HSE06-D3(BJ) on r2SCAN+rVV10 geometries predicts that one Ar atom on free-standing monolayer h-BN with a six-atom hole (one ring) whose 6 rim atoms each carry one H (in its physisorption well) has a calculated gap between the filled and empty levels at Γ (in a periodic sheet of 72 atoms) of 5.67 eV.

HSE06-D3(BJ) on r2SCAN+rVV10 geometries gives one Cl2 molecule on free-standing monolayer h-BN with a ten-atom hole (two fused rings) whose 8 rim atoms each carry one H (the relaxed defect's two sides differ, and one is called the upper, in its well within the opening) (remark: the molecule can also react with the sheet) a calculated gap between the filled and empty levels at Γ (in a periodic sheet of 94 atoms) of 2.77 eV.

HSE06-D3(BJ) on r2SCAN+rVV10 geometries predicts that one S atom on free-standing monolayer h-BN with a divacancy (as landed) (remark: bonds of the sheet break open) has a calculated gap between the filled and empty levels at Γ (in a periodic sheet of 70 atoms) of 3.82 eV.

HSE06-D3(BJ) on r2SCAN+rVV10 geometries gives an isolated He atom on unsupported monolayer WS2 (1H phase) with one upper-surface S vacancy (at the transition state for permeation) a calculated gap between the filled and empty levels at Γ (in a periodic sheet of 80 atoms) of 1.18 eV.

r2SCAN+rVV10 predicts that one Ar atom on free-standing monolayer 1H-WS2 with two S vacancies, one in each face and as close as they can be (in the physisorbed state) has a calculated gap between the filled and empty levels at Γ (in a periodic sheet of 79 atoms) of 1.37 eV.

HSE06-D3(BJ) on r2SCAN+rVV10 geometries gives one He atom on free-standing pristine monolayer h-BN (in its physisorption well) a calculated gap between the filled and empty levels at Γ (in a periodic sheet of 72 atoms) of 5.66 eV.

HSE06-D3(BJ) on r2SCAN+rVV10 geometries gives one Se atom on free-standing monolayer h-BN with a divacancy (at the transition state for passing through) (remark: bonds of the sheet break open) a calculated gap between the filled and empty levels at Γ (in a periodic sheet of 70 atoms) of 3.64 eV.

r2SCAN+rVV10 gives one He atom on free-standing monolayer 1H-MoS2 with one Mo vacancy (in its well within the opening) a calculated gap between the filled and empty levels at Γ (in a periodic sheet of 80 atoms) of 0.56 eV.